crystal  space group  case  functional  remark  highest optical phonon frequency at Γ [1/cm]
MoZn$_{2}$Al  #123  [100], [001] shear strain component = +4.5%  HSE06 hybrid DFT  without LO-TO splitting  338
LiScSn$_{2}$O$_{6}$  #146  uniaxial [0001] strain of +1.2%  r2SCAN meta-GGA  without LO-TO splitting  697